Computed values

Q: What does LDA on r2SCAN+rVV10 geometries give for a freestanding (111)-oriented ZrO2 thin film 10 cation layers thick, cut from the ferroelectric orthorhombic Pca2_1 phase (polarization along c, per 46 Å² cell: 4 H2O on each side, 1 H⁺ removed from the positive side and added to the negative side) (remark: not checked against measurements; some molecules are loosely bound and turn easily; sensitive to the arrangement of H)?
A: The E_vac(P+ face) − E_vac(P− face) is 0.99 eV.

Task: estimate the r2SCAN on r2SCAN+rVV10 geometries result for a freestanding (011)-oriented HfO2 thin film 8 cation layers thick, cut from the ferroelectric orthorhombic Pca2_1 phase (polar axis [001], Cl-substituted surfaces, 1 O per 37 Å² on each face exchanged for 2 Cl apiece) (remark: not checked against measurements; it may have no barrier to the lower form; only metastable).
Answer: E_vac(P+ face) − E_vac(P− face) -1.39 eV

Task: estimate the r2SCAN+rVV10 result for a freestanding (111)-oriented Hf0.5Zr0.5O2 thin film 5 cation layers thick, cut from the ferroelectric orthorhombic Pca2_1 phase (polarization along c, alternating Hf and Zr planes, 4 O replaced by NH per 45 Å² cell on each surface) (remark: not checked against measurements; sensitive to the arrangement of H).
Answer: E_vac(P+ face) − E_vac(P− face) -1.72 eV and ionisation potential shift relative to the clean slab (measured from the bulk valence band maximum, averaged over the two faces) -1.68 eV